First-principles data

## monoclinic ZrO2, Ge atom occupying a Zr lattice site next to a C atom occupying an O lattice site (Ge_{Zr}–C_{O}), lowest-energy structure taken separately for each charge
HSE06 results
remark: not checked against measurements
Ω_rel for q = +2 with EF at the valence-band maximum: 6.7 Å3
Ω_rel for q = +2 with EF at the conduction-band minimum: 5.6 Å3
dE_f/dε_∥ ((001) biaxial strain, tension positive, charge state +2, EF = E_VBM): 49 meV/%
strain derivative of the defect formation energy under uniaxial tension along [100], charge state +2, Fermi level at the VBM: 85 meV/%

## low-density amorphous InGaZnO4 (5.53 g/cm³), O atom (of those within 4 Å) whose 1s level changes most at an O vacancy (charge 0)
r2SCAN with half a core hole results
remark: such values missed their lab check; a learned potential made the glass; some sites may ionize in a larger cell; some sites include a lasting rearrangement of the glass
O K-edge onset (σ = 0.25 Mb, 1 eV broadening, calibrated to expt. ZnO peak, avg. of 32 sites): 531.80 eV
O K-edge onset (σ = 0.25 Mb, 1 eV broadening, calibrated to expt. ZnO peak, min. of 32 sites): 530.64 eV
maximum O K-edge absorption onset over 32 sites (cross-section threshold 0.25 Mb, 1 eV broadening, calibrated to the measured ZnO peak): 532.82 eV
standard deviation (1σ) of the O K-edge absorption onset over 32 sites: 0.60 eV
mean O K-edge leading-edge position at 0.25 Mb for the 5 sites with 2 Ga and 1 Zn in the first coordination shell (1 eV broadening, calibrated to the experimental ZnO peak position): 532.37 eV
mean O K-edge leading-edge position at 0.25 Mb for the 5 sites with 2 In and 1 Ga in the first coordination shell (1 eV broadening, calibrated to the experimental ZnO peak position): 531.32 eV

## 2×1-reconstructed (100) face of silicon with one hydrogen atom chemisorbed on every dimer atom, band of the skeletal bend at N bonded to two C and Hf (mixed with the skeletal bend at Hf bonded to three N and Si; the 3rd highest in wavenumber of 3 such; 2 modes per cell) at the reacting site after the step Si-H* + Hf(NEt2)4 → Si-Hf(NEt2)3* + HNEt2, slab model with a cell area of 1.2 nm²
PBEsol results
remark: not checked against measurements; the product may have lower forms
IR intensity per cell with the field normal to the surface: 2.4 km/mol

## zincblende GaAs (F-43m), Ga-on-As antisite (Ga_{As}), lowest-energy structure taken separately for each charge
HSE06 results
remark: the spin is unsure; it may have changed its form
formation energy relative to the unstrained crystal at -2% biaxial strain in the (001) plane, most stable orientation, defect charge 0: -58 meV

## sapphire (Al2O3), Ta in an interstitial position (Ta_{i}), overall spin moment 2 μB when the defect charge is +1, 1 μB when it is 0
DD-r2SCAN results
remark: such values missed their lab check
reorganisation energy λ for q = +1, starting at the q = 0 equilibrium geometry: 1.85 eV
Huang–Rhys factor for lattice relaxation after the charge-state change 0 → +1, evaluated in charge state +1: 49
accepting-mode phonon energy ħΩ for charge state +1, along the +1/0 configuration coordinate: 32 meV
reorganisation energy λ for q = 0, starting at the q = +1 equilibrium geometry: 1.34 eV
Huang–Rhys factor for lattice relaxation after the charge-state change +1 → 0, evaluated in charge state 0: 32
accepting-mode phonon energy ħΩ for charge state 0, along the +1/0 configuration coordinate: 34 meV

## wurtzite GaN (P63mc), N self-interstitial next to a Fe atom occupying a Ga lattice site (N_{i}–Fe_{Ga}), -1 charge state, S = 3/2, symmetry close to Cs
DD-PBE0 on HSE06 geometries results
integrated spin density summed over all Fe sites: 2.96 electrons
integrated spin density summed over all Ga sites: 0.06 electrons
integrated spin density summed over all N sites: -0.02 electrons

## 4H-SiC (P63mc), As on Si's site next to a vacancy of Si, on the hexagonal site of Si and the quasi-cubic site of Si, net spin 1 μB at charge -2 and 0 μB at charge -3, in a metastable form at charge -2
DD-r2SCAN + one-dimensional multiphonon theory with HSE06 coupling results
remark: such values missed their lab check badly, and real capture can be far faster
σn (direct multiphonon, 300 K, q = -2): 2.4e-20 cm²

## elementary step Si3H8* → SiH3SiH2* + SiH3* on the Si-terminated tetragonal WSi2(112) slab bearing 4.0 N(CH3)2 species per nm², periodic surface cell of 1.24 square nanometres
optB88-vdW//rev-vdW-DF2 results
remark: the same calculation in rev-vdW-DF2 missed its lab check on clean surfaces' barriers
reaction barrier measured from the adsorbed reactant: 1.88 eV
Ea of the reverse step, with the products adsorbed apart as the reference: 2.48 eV
ETS − E(gas-phase reactant): 1.29 eV
TS energy shift, covered minus clean surface, gas-referenced: 1.31 eV

## rutile TiO2 (P42/mnm), Al on Ti's site next to interstitial H, charge +1, spin 1/2, about C1 symmetry, nucleus: O with 2 Ti at 1.85 to 2.06 Å and 1 Al at 1.95 Å, 2.68 Å from the atom with the most spin
HSE06 results
smallest-magnitude principal value of the ¹⁷O hyperfine tensor: -2.65 MHz
¹⁷O principal hyperfine coupling constant (middle by magnitude): -2.78 MHz
largest-magnitude principal value of the ¹⁷O hyperfine tensor: -15.5 MHz
core-polarization contribution to the ¹⁷O isotropic hyperfine coupling constant: 3.35 MHz

## hexagonal WC (P-6m2), vacancy-mediated Sc diffusion, W-site substitutional–vacancy pair, vacancy also on the W site
r2SCAN results
QTAIM (Bader) net atomic charge of Sc at the saddle point: 1.64 e
local magnetic moment on Sc in the transition state: 0 μ_B
saddle-point relaxation volume: 3.8 Å3
minimum Sc-C distance at the transition state: 2.22 Å
minimum Sc-W distance at the transition state: 2.83 Å

## RuHCl3(a) → RuCl3(a) + H(a) on RuAl(110)-Al/Ru
harmonic transition-state theory on rev-vdW-DF2 results
remark: this method missed its lab check on barriers
log10 of the forward rate constant in s⁻¹ at 200 °C: 10.0
log10 of the forward rate constant in s⁻¹ at 300 °C: 10.5
log10 of the forward rate constant in s⁻¹ at 400 °C: 10.9
log10 kb (s⁻¹ per site, unit coverages) at 300 °C: 11.3

## CF3CO* → CCF3* + O* on Ir(100)
optB88-vdW//rev-vdW-DF2 results
remark: not checked against measurements
ΔrE for separately adsorbed species: -0.22 eV